supported Ta cluster of 3 atoms on α-SiO2(101) (cristobalite) with 4.9 single SiOH/nm² | r²SCAN+rVV10 (remark: this method missed its lab check; reactions weren't searched for, so a lower one may exist) | energy of the configuration with broken surface bonds relative to the lowest-energy intact one: -4.99 eV
3-atom W cluster on the Ag(111) surface | r²SCAN+rVV10 (remark: this method missed its lab check; reactions weren't searched for, so a lower one may exist) | energy of the configuration with broken surface bonds relative to the lowest-energy intact one: -1.17 eV
6-atom Ru cluster on the bare (001) surface of tetragonal, β-Mo2N-type W2N | DFT (PBEsol) (remark: the surface is metastable, as it has a lower form; the same calculation in r2SCAN+rVV10 missed its lab check; reactions weren't searched for, so a lower one may exist) | energy of the configuration with broken surface bonds relative to the lowest-energy intact one: -2.18 eV
Rh_6 cluster on uncovered β-Si3N4(0001) | r²SCAN+rVV10 (remark: the surface is metastable, as it has a lower form; this method missed its lab check; reactions weren't searched for, so a lower one may exist) | energy of the configuration with broken surface bonds relative to the lowest-energy intact one: -0.33 eV
cluster of 4 Ni atoms on a single layer of 1T-HfS2 | r²SCAN+rVV10 (remark: this method missed its lab check; reactions weren't searched for, so a lower one may exist) | energy of the configuration with broken surface bonds relative to the lowest-energy intact one: 0.16 eV
5-atom Ti cluster adsorbed on Si(111) whose top Si atoms each carry one CH3 | r²SCAN+rVV10 (remark: this method missed its lab check; reactions weren't searched for, so a lower one may exist) | energy of the configuration with broken surface bonds relative to the lowest-energy intact one: -2.96 eV
cluster of 4 Ru atoms on a single layer of 1T-SnS2 | r²SCAN+rVV10 (remark: this method missed its lab check; reactions weren't searched for, so a lower one may exist) | energy of the configuration with broken surface bonds relative to the lowest-energy intact one: -2.01 eV
a 4-atom Pt cluster on TiN(111), with a full layer of O in the places of the next N | r²SCAN+rVV10 (remark: an idealized termination; this method missed its lab check; reactions weren't searched for, so a lower one may exist) | energy of the configuration with broken surface bonds relative to the lowest-energy intact one: -0.71 eV
a 3-atom Mo cluster on bare Si0.5Ge0.5(100), with buckled dimers (p(2×2)) | r²SCAN+rVV10 (remark: this method missed its lab check; reactions weren't searched for, so a lower one may exist) | energy of the configuration with broken surface bonds relative to the lowest-energy intact one: -0.34 eV
cluster of 4 Ta atoms on the bare TiC(100) surface | r²SCAN+rVV10 (remark: this method missed its lab check; reactions weren't searched for, so a lower one may exist) | energy of the configuration with broken surface bonds relative to the lowest-energy intact one: 2.35 eV
a 4-atom Ir cluster on bare NiAl(110) | r²SCAN+rVV10 (remark: this method missed its lab check; reactions weren't searched for, so a lower one may exist) | energy of the configuration with broken surface bonds relative to the lowest-energy intact one: -1.22 eV
adsorbed Rh2 cluster on otherwise adsorbate-free wurtzite ZnO(10-10) | r²SCAN+rVV10 (remark: this method missed its lab check; reactions weren't searched for, so a lower one may exist) | energy of the configuration with broken surface bonds relative to the lowest-energy intact one: -0.21 eV
a 5-atom W cluster on bare GaN(10-10) | r²SCAN+rVV10 (remark: this method missed its lab check; reactions weren't searched for, so a lower one may exist) | energy of the configuration with broken surface bonds relative to the lowest-energy intact one: -1.44 eV
W_2/ML-MoS2 (ML = monolayer) | r²SCAN+rVV10 (remark: this method missed its lab check; reactions weren't searched for, so a lower one may exist) | energy of the configuration with broken surface bonds relative to the lowest-energy intact one: -3.81 eV
Ta_2 on clean monoclinic HfO2(-111) | r²SCAN+rVV10 (remark: this method missed its lab check; reactions weren't searched for, so a lower one may exist) | energy of the configuration with broken surface bonds relative to the lowest-energy intact one: -0.41 eV
a 3-atom W cluster on monolayer MoSe2 | r²SCAN+rVV10 (remark: this method missed its lab check; reactions weren't searched for, so a lower one may exist) | energy of the configuration with broken surface bonds relative to the lowest-energy intact one: -2.13 eV